Formula	Symmetry	System	Theory	Remark	Result
Si(100)-(2×1) with the dangling bond of every dimer atom saturated by one H	-	Cu atom (in C5HCuF6O2; bonded to 2 O, and to 3 Si of the surface) of the adsorbed product of the step Si-H* + Cu(hfac)2 → Si-Cu(hfac)* + Hhfac, adsorbate coverage of 0.85 per nm²	r2SCAN ΔSCF on r2SCAN+rVV10 geometries	its lab check passed, but had no case like this; its calibration, in a metal, may not carry over; the product may have lower forms; less sure for a transition metal in a compound	BE(Cu 2p3/2) relative to E_vac of the surface prior to adsorption (single-line experimental calibration) 937.58 eV
a-Ga-Zn-O (cation ratio Ga:Zn = 1:5)	-	Zn atom (with a share of the trapped electrons; neighbours O at 1.92 and 2.07 Å; nearest metal Zn at 2.42 Å; 2.49 Å from the defect) at interstitial H (charge -1; as a hydroxyl; nearest metals Zn at 2.5 Å, Zn at 2.5 Å, Zn at 2.6 Å, Zn at 2.6 Å and Zn at 2.9 Å)	LAK ΔSCF on r2SCAN geometries	not checked against measurements; a learned potential made the glass; it may ionize in a larger cell; metals trap two of the electrons, and in HSE06 such forms are almost never as stable as charge +1; includes a lasting rearrangement of the glass; without the cell's charged background, about 0.2 eV higher per unit of positive charge	ΔBE(Zn 2p) relative to the Zn mean in the defect-free film 0.07 eV
hydroxylated monoclinic HfO2(-111), with 2.3 terminal OH and 2.3 bridging OH per nm²	-	N atom (in C7H12NOZr; bonded to 2 C and Zr, and to Hf of the surface) of the adsorbed product of the step O-Zr(C5H5)(NMe2)2* + H2O → O-Zr(C5H5)(NMe2)(OH)* + HNMe2 (earlier: ZrCp(NMe2)3 binds at O-H and loses NMe2 as HNMe2), coverage 0.76 per nm²	r2SCAN ΔSCF on r2SCAN+rVV10 geometries	not checked against measurements; the product may have lower forms	ΔBE N 1s vs. isolated ZrCp(NMe2)3 molecule (N bonded to 2 C and Zr, 3-atom average) 0.29 eV; initial-state part of the N 1s shift (relative to N bonded to 2 C and Zr in gaseous ZrCp(NMe2)3, a mean over 3 such atoms) 1.27 eV; final-state (screening) part of the N 1s shift (relative to N bonded to 2 C and Zr in gaseous ZrCp(NMe2)3, a mean over 3 such atoms) -0.98 eV
amorphous phase of In-Ga-Zn-O with 1:2:1 cation stoichiometry	-	O atom (bonded to 1 Ga and 2 Zn at 1.84 to 1.92 Å), non-defective cell, melt-quench realization 8	LAK on r2SCAN geometries	such values missed their lab check; a learned potential made the glass	¹⁷O quadrupole coupling constant (C_Q) 4.38 MHz
RuAl(110) with 1.0 Cl per nm² on its terrace	-	etch step *RuCl2 + *Cl → RuCl3(g) (the Ru is an adatom, and takes Cl from the terrace), 1.00 nm^2 surface supercell	transition-state theory on r2SCAN+rVV10	not checked against measurements; its electronic state is in doubt; r2SCAN+rVV10's magnetism here may be an artefact; the products lie above the transition state	log10 of the first-order rate constant k (s⁻¹) for crossing the barrier at 25 °C -0.3; log10 of the first-order rate constant k (s⁻¹) for crossing the barrier at 250 °C 5.4; log10 of the first-order rate constant k (s⁻¹) for crossing the barrier at 600 °C 8.5
a 5-atom Co cluster on α-cristobalite SiO2(101) with 4.9 single silanols per nm²	-	lowest form found, unreacted with the surface	r2SCAN+rVV10	this method missed its lab check; rests on an intact structure that is metastable against reacting with the surface; the reference is hcp Co, though this method puts fcc lower	energy per atom above the bulk-metal reference 2.47 eV
wurtzite ZnO	P63mc	Pb on Zn's site, charge +1, spin 1/2, about C3v symmetry, nucleus: Zn with 4 O at 1.94 to 2.00 Å, 3.34 Å from the atom with the most spin, mean of 6 alike	DD-PBE0 on HSE06 geometries	-	quadrupole coupling constant of ⁶⁷Zn 9.54 MHz; ∫(ρ↑ − ρ↓) dV over the atom's Voronoi cell 0.002 electrons
reaction MoCp2Cl2* + H* → MoCpCl2* + CpH* on Mo(110) precovered with 11.4 H per nm²	-	cell cross-section 1.75 nm^2	RPBE//rev-vdW-DF2	an adsorbed state may be short-lived; only an estimate, as no saddle converged	activation energy relative to the separately adsorbed reactants 1.38 eV
the second transition state in the aqueous cleavage of the In-O bond of [In(OH)3-OSi(OH)3]⁻ (a cluster model of a silicate of In) by H2O2 (keeping its O-O bond)	-	3 further explicit waters, etchant at 1 mol/L, a path on which the metal first binds the new group; at this point: 2 H transfers	ωB97M-V/SMD//B3LYP-D4	-	bond order (Wiberg) of the In–O linkage to the departing fragment 0.29
W(110) covered by a half-monolayer O adlayer in threefold hollows, (2×1) periodicity	-	recoil ejection of O from the surface, kick 25° from the outward normal at a random open azimuth to the outermost O, which has 3 O-W bonds to the surface, 1.13 nm² cell at 0 K, single trajectory after a 8.207 eV recoil	r2SCAN molecular dynamics	-	increase in potential energy at t = 6.62 fs 2.14 eV; increase in potential energy at t = 13.71 fs 4.81 eV; increase in potential energy at t = 25.24 fs 6.30 eV; increase in potential energy at t = 40.36 fs 6.95 eV; increase in potential energy at t = 61.8 fs 7.23 eV; increase in potential energy at t = 88.57 fs 7.35 eV
gaseous GaCl2(hmds)	-	name: (bis(trimethylsilyl)amido)dichlorogallium	G0W0@ωB97X-D3(BJ)//ωB97X-D3(BJ)	not checked against measurements	IE of occupied level 2, numbered from the top with degenerate levels merged 10.7 eV; IE of occupied level 3, numbered from the top with degenerate levels merged 11.1 eV; IE of occupied level 4, numbered from the top with degenerate levels merged 11.6 eV; IE of occupied level 5, numbered from the top with degenerate levels merged 11.8 eV; IE of occupied level 6, numbered from the top with degenerate levels merged 11.8 eV; IE of occupied level 7, numbered from the top with degenerate levels merged 12.1 eV
amorphous GeSe2	-	reaction Se-Se + HBr → Se-Br + H-Se of one molecule with one Se-Se bond, at one 2.35 Å bond picked as typical, with the attacked Se bonded to 1 Se and 1 Ge, and the leaving Se to 1 Se and 1 Ge at an angle of 91° to the bond	transition-state theory on r2SCAN+rVV10	not checked against measurements; a learned potential made the glass; may be several orders of magnitude too high; includes a lasting rearrangement of the glass; no tunnelling or back reaction	decadic logarithm of the rate in s⁻¹, normalised per bond, with the dissolved molecules in equilibrium with 1 bar of gas at 25 °C -12.5